DFT results

Mg4V2O9 in P-3c1
functional: DFT-r2SCAN
hole mass (in the ab plane): 2.1 m_e
hole mass (along c): 20 m_e

Na2TiSi4O11·2H2O in P4212
functional: DFT-r2SCAN
field gradient Vzz (Si): -2.44 ×10²¹ V/m²
field gradient's asymmetry (Si): 0.21